DFT results

HSE06 predicts that B on Si's site next to interstitial O in 4H-SiC in P63mc (4H polytype, charge 0, spin 1/2, on the hexagonal site of Si, about C1 symmetry, nucleus: B with 1 O at 1.38 Å and 2 C at 1.59 Å, part of the defect, 2.59 Å from the atom with the most spin) (remark: in a test radical the isotropic part was over 25% off the all-electron value) has an isotropic hyperfine parameter a for ¹¹B of -2.04 MHz and a b(¹¹B) (A∥ = a + 2b) of 2.22 MHz. r2SCAN on HSE06 geometries predicts that a boron monovacancy (V_{B}) in c-BN (charge 0, spin 3/2, about Td symmetry, nucleus: B with 4 N at 1.56 Å, 3.85 Å from the atom with the most spin, mean of 12 alike) (remark: in a test radical the isotropic part was over 25% off the all-electron value) has an isotropic hyperfine parameter a for ¹¹B of 0.43 MHz and a b(¹¹B) (A∥ = a + 2b) of 0.31 MHz. PBEsol on HSE06 geometries predicts that B on Si's site next to C on O's site in α-quartz SiO2 in P3221 (charge -1, spin 1, about C1 symmetry, nucleus: B with 3 O at 1.47 Å and 1 C at 1.59 Å, part of the defect, 1.59 Å from the atom with the most spin) has an isotropic hyperfine parameter a for ¹¹B of -15.7 MHz, a b(¹¹B) (A∥ = a + 2b) of 2.17 MHz, a ¹¹B quadrupolar coupling constant CQ of -1.06 MHz and a local spin population from Voronoi analysis of 0.011 electrons.